First-principles data

Calculations on tetragonal VFe5Al2 (I4/mmm) with r²SCAN yield an Im ε_inter at ħω = 0.5 eV of 63, an Im ε_inter at ħω = 0.75 eV of 42, an Im ε_inter at ħω = 1 eV of 34, an Im ε_inter at ħω = 1.25 eV of 29, an Im ε_inter at ħω = 1.5 eV of 24 and an Im ε_inter at ħω = 2 eV of 24.
With r²SCAN, we obtain for orthorhombic NdNiGa (Pnma) an Im ε_inter at ħω = 3 eV of 14 and an Im ε_inter at ħω = 5 eV of 7.5.
With r²SCAN, we obtain for tetragonal ZnGa5Sn (P4/mmm) an Im ε_inter at ħω = 0.5 eV of 113, an Im ε_inter at ħω = 0.75 eV of 131, an Im ε_inter at ħω = 1 eV of 110, an Im ε_inter at ħω = 1.25 eV of 81, an Im ε_inter at ħω = 1.5 eV of 52 and an Im ε_inter at ħω = 2 eV of 21.
With r²SCAN, we obtain for orthorhombic YNiCu2Ga (Imm2) an Im ε_inter at ħω = 3 eV of 7.9 and an Im ε_inter at ħω = 5 eV of 5.3.
With r²SCAN, we obtain for tetragonal ScZr2Ru (P4mm) an Im ε_inter at ħω = 0.5 eV of 42, an Im ε_inter at ħω = 0.75 eV of 75, an Im ε_inter at ħω = 1 eV of 51, an Im ε_inter at ħω = 1.25 eV of 39, an Im ε_inter at ħω = 1.5 eV of 30 and an Im ε_inter at ħω = 2 eV of 17.
Calculations on fcc Ho with r²SCAN yield an Im ε_inter at ħω = 3 eV of 11 and an Im ε_inter at ħω = 5 eV of 2.6.
With r²SCAN, we obtain for trigonal Ta3W4Mo2 (P-3m1) an Im ε_inter at ħω = 0.5 eV of 60, an Im ε_inter at ħω = 0.75 eV of 40, an Im ε_inter at ħω = 1 eV of 33, an Im ε_inter at ħω = 1.25 eV of 32, an Im ε_inter at ħω = 1.5 eV of 31 and an Im ε_inter at ħω = 2 eV of 24.
Calculations on orthorhombic SrMgGaAl2 (Imm2) with r²SCAN yield an Im ε_inter at ħω = 0.5 eV of 16, an Im ε_inter at ħω = 0.75 eV of 20, an Im ε_inter at ħω = 1 eV of 21, an Im ε_inter at ħω = 1.25 eV of 23, an Im ε_inter at ħω = 1.5 eV of 26 and an Im ε_inter at ħω = 2 eV of 28.
With r²SCAN, we obtain for tetragonal SrSc4Al5 (P4/mmm) an Im ε_inter at ħω = 0.5 eV of 30, an Im ε_inter at ħω = 0.75 eV of 24, an Im ε_inter at ħω = 1 eV of 27, an Im ε_inter at ħω = 1.25 eV of 26, an Im ε_inter at ħω = 1.5 eV of 35 and an Im ε_inter at ħω = 2 eV of 25.
Calculations on monoclinic Sr2BiZrO6 (P21/c) with r²SCAN yield an Im ε_inter at ħω = 0.5 eV of 0.04, an Im ε_inter at ħω = 0.75 eV of 0.00, an Im ε_inter at ħω = 1 eV of 0.00, an Im ε_inter at ħω = 1.25 eV of 0.00, an Im ε_inter at ħω = 1.5 eV of 0.00 and an Im ε_inter at ħω = 2 eV of 0.14.
With r²SCAN, we obtain for Ba3Pd4Ga4 (I-43m) an Im ε_inter at ħω = 0.5 eV of 75, an Im ε_inter at ħω = 0.75 eV of 53, an Im ε_inter at ħω = 1 eV of 39, an Im ε_inter at ħω = 1.25 eV of 22, an Im ε_inter at ħω = 1.5 eV of 16 and an Im ε_inter at ħω = 2 eV of 9.2.
With r²SCAN, we obtain for CsCl-type LuIr an Im ε_inter at ħω = 3 eV of 4.9 and an Im ε_inter at ħω = 5 eV of 15.
With r²SCAN, we obtain for LaCoC (P21/c) an Im ε_inter at ħω = 0.5 eV of 33, an Im ε_inter at ħω = 0.75 eV of 26, an Im ε_inter at ħω = 1 eV of 26, an Im ε_inter at ħω = 1.25 eV of 24, an Im ε_inter at ħω = 1.5 eV of 28 and an Im ε_inter at ħω = 2 eV of 24.
Calculations on rhombohedral Sc8As3SeS4 (R-3m) with r²SCAN yield an Im ε_inter at ħω = 3 eV of 6.2 and an Im ε_inter at ħω = 5 eV of 7.3.
Calculations on AuNbS2 (P-6m2) with r²SCAN yield an Im ε_inter at ħω = 3 eV of 10 and an Im ε_inter at ħω = 5 eV of 13.
Calculations on monoclinic Ca3Y2ScSe6 (C2/m) with r²SCAN yield an Im ε_inter at ħω = 0.5 eV of 2.7, an Im ε_inter at ħω = 0.75 eV of 1.3, an Im ε_inter at ħω = 1 eV of 3.4, an Im ε_inter at ħω = 1.25 eV of 5.7, an Im ε_inter at ħω = 1.5 eV of 2.9 and an Im ε_inter at ħω = 2 eV of 1.6.
Calculations on CaScMg2 (P4/mmm) with r²SCAN yield an Im ε_inter at ħω = 3 eV of 7.3 and an Im ε_inter at ħω = 5 eV of 3.9.
With r²SCAN, we obtain for monoclinic AuIn5 (C2/m) an Im ε_inter at ħω = 3 eV of 6.0 and an Im ε_inter at ħω = 5 eV of 2.1.
Calculations on cubic Lu3TlC (Pm-3m) with r²SCAN yield an Im ε_inter at ħω = 0.5 eV of 22, an Im ε_inter at ħω = 0.75 eV of 17, an Im ε_inter at ħω = 1 eV of 14, an Im ε_inter at ħω = 1.25 eV of 14, an Im ε_inter at ħω = 1.5 eV of 15 and an Im ε_inter at ħω = 2 eV of 20.
Calculations on cubic GaCr4S8 (F-43m) with r²SCAN yield an Im ε_inter at ħω = 3 eV of 6.9 and an Im ε_inter at ħω = 5 eV of 7.4.
With r²SCAN, we obtain for ZrTiCu2 (Fm-3m) an Im ε_inter at ħω = 3 eV of 10 and an Im ε_inter at ħω = 5 eV of 8.8.
Calculations on tetragonal MgPtZn2 (I4/mmm) with r²SCAN yield an Im ε_inter at ħω = 0.5 eV of 5.8, an Im ε_inter at ħω = 0.75 eV of 7.2, an Im ε_inter at ħω = 1 eV of 14, an Im ε_inter at ħω = 1.25 eV of 14, an Im ε_inter at ħω = 1.5 eV of 10 and an Im ε_inter at ħω = 2 eV of 21.
Calculations on hexagonal Y3Mg3AgZn2 (P-62m) with r²SCAN yield an Im ε_inter at ħω = 0.5 eV of 70, an Im ε_inter at ħω = 0.75 eV of 34, an Im ε_inter at ħω = 1 eV of 27, an Im ε_inter at ħω = 1.25 eV of 24, an Im ε_inter at ħω = 1.5 eV of 24 and an Im ε_inter at ħω = 2 eV of 18.
Calculations on orthorhombic Ti2NiPt (Pmmn) with r²SCAN yield an Im ε_inter at ħω = 0.5 eV of 65, an Im ε_inter at ħω = 0.75 eV of 54, an Im ε_inter at ħω = 1 eV of 51, an Im ε_inter at ħω = 1.25 eV of 37, an Im ε_inter at ħω = 1.5 eV of 29 and an Im ε_inter at ħω = 2 eV of 22.